Crystal, Space group, Method, Heat of formation [eV/atom]
Ni-In-Sn compound NiInSn, I4/mmm, r²SCAN+rVV10, -0.14